DFT results

[LC-ωPBE] Cs2Cd2OSe2 [C2/m], P substituting for Se, 1 in 8 (remark: doubtful): theoretical width of the largest electronic gap close to EF = 5.835 eV
[PBEsol+DMFT] Ni6Sb [P4/mmm]: largest lasting magnetic moment of any d shell in the paramagnetic regime = 0.332 Bohr magnetons, instantaneous d-shell moment (maximum over sites) = 1.035 Bohr magnetons